| Crystal | System | Method | Remark | Result |
|---|---|---|---|---|
| perfect crystal of hcp Ru | 0 K tensile loading normal to (20-21), laterally clamped and unsheared, slip excluded by the minimal cell, tension-positive convention | DFT-PBEsol | - | axial stress at an applied strain of 0% 0.1 GPa; axial stress at an applied strain of 3% 16.9 GPa; axial stress at an applied strain of 6% 29.6 GPa; axial stress at an applied strain of 9% 38.9 GPa; axial stress at an applied strain of 12% 45.4 GPa; axial stress at an applied strain of 15% 49.6 GPa |
| substitutional phosphorus impurity at the Σ5 (310)[001] symmetric tilt grain boundary in face-centered cubic copper | GB doped with 1 P per 0.20 nm², tension along z (GB normal) at 0 K, ε_xx = ε_yy = 0, 40-site bicrystal, min. width 3.6 Å, inter-GB distance 12 Å, ε_zz referred to the undoped bicrystal length, σ_zz > 0 for tension | DFT (r2SCAN) | not fully relaxed | axial stress at an applied strain of 15% 8.6 GPa; axial stress at an applied strain of 21% 7.5 GPa |
| fcc Au (perfect crystal) | 0 K tensile loading normal to (111), laterally clamped and unsheared, slip excluded by the minimal cell, tension-positive convention | DFT (r2SCAN) | - | axial stress at an applied strain of 16.5% 12.9 GPa; axial stress at an applied strain of 17.25% 12.9 GPa; axial stress at an applied strain of 18% 12.8 GPa; axial stress at an applied strain of 21% 12.0 GPa; axial stress at an applied strain of 24% 10.2 GPa |
| Σ5 (310)[001] symmetric tilt grain boundary in CsCl-type NiAl | 0 K tensile test along the boundary normal without Poisson contraction, 112-site bicrystal, smallest width 5.7 Å, boundary separation 13 Å, cutoff energy 450 eV, strain referenced to the pristine bicrystal length, tensile positive | DFT-PBEsol | - | axial stress at an applied strain of 15.75% 21.1 GPa; axial stress at an applied strain of 16.5% 15.2 GPa; axial stress at an applied strain of 24% 15.1 GPa; axial stress at an applied strain of 27% 15.9 GPa |
| the Σ9 (221)[1-10] symmetric tilt grain boundary in fcc Al | pulled along its normal at 0 K with the lateral lattice held, 80-site bicrystal 5.6 Å across at its narrowest with boundaries 14 Å apart, 450 eV cutoff, strain counted from the clean bicrystal's length, tension positive | DFT (r2SCAN) | - | axial stress at an applied strain of 30% 9.2 GPa; axial stress at an applied strain of 33% 7.8 GPa |
| a perfect crystal of bcc W | pulled normal to (112) at 0 K with the lateral lattice held and no shear, in its smallest cell, which allows no slip, tension positive | DFT-PBEsol | - | axial stress at an applied strain of 33.75% 52.3 GPa; axial stress at an applied strain of 34.5% 52.2 GPa; axial stress at an applied strain of 36% 52.1 GPa; axial stress at an applied strain of 39% 51.8 GPa; axial stress at an applied strain of 42% 51.1 GPa |
| the Σ3 (111)[1-10] symmetric tilt grain boundary in L12 Al3Sc | pulled along its normal at 0 K with the lateral lattice held, 40-site bicrystal 5.8 Å across at its narrowest with boundaries 12 Å apart, 450 eV cutoff, strain counted from the clean bicrystal's length, tension positive | DFT-PBEsol | - | axial stress at an applied strain of 18% 14.7 GPa; axial stress at an applied strain of 19.5% 14.9 GPa; axial stress at an applied strain of 20.25% 12.9 GPa |